DFT results

In4AlP4As (space group #44), +1.5% (010) biaxial strain by r2SCAN+D3(BJ) → strain energy 4.888 meV atom⁻¹, mean biaxial stress (tension positive) 2.083 GPa
Cs2WO2S2 (space group C2/c), -2.25% biaxial strain in the (001) plane, other dimensions held by r2SCAN+rVV10+SOC → strain energy 5.156 meV atom⁻¹, mean biaxial stress (tension positive) -1.410 GPa
ZnHfN2 (space group #156), ε_[0001] = +4.5%, uniaxial by PBEsol → strain energy 23.53 meV atom⁻¹, axial stress under uniaxial loading (tensile positive) 14.55 GPa
B2PSb (space group #115), [110], [001] shear strain component = +3.38% by PET-MAD-S 1.6 (machine-learned potential) → strain energy 7.020 meV atom⁻¹, shear component of the stress tensor 4.510 GPa
MgBeGe2P4 (space group #82), +2% (110) biaxial strain by r2SCAN → strain energy 8.186 meV atom⁻¹, mean biaxial stress (tension positive) 3.256 GPa
AlIn3P2AsSb (space group #1), ε_[010] = +1%, uniaxial by PBEsol → strain energy 0.458 meV atom⁻¹, axial stress under uniaxial loading (tensile positive) 0.556 GPa
ordered CdS0.8Se0.2 (space group #8), +4.5% [010] uniaxial strain, lateral dimensions fixed by PET-OMat-S (machine-learned potential) → strain energy 12.94 meV atom⁻¹, axial stress under uniaxial loading (tensile positive) 3.328 GPa
HfTiN2O (space group #107), -1.6% (110) biaxial strain by r2SCAN → strain energy 9.953 meV atom⁻¹, mean biaxial stress (tension positive) -6.471 GPa